First-principles data

When a Hf atom (bonded to 4 N, and to 2 Ge of the surface) of intact adsorbed Hf(NMe2)4 on clean Ge(100)-p(2×2) with buckled dimers (areal coverage of 0.78 per square nanometer) is calculated with r²SCAN ΔSCF on r²SCAN+rVV10 geometries (remark: not checked against measurements; less sure for a transition metal in a compound), the initial-state contribution to the Hf 4f7/2 core-level shift relative to Hf bonded to 4 N in gaseous Hf(NMe2)4 is 2.78 eV.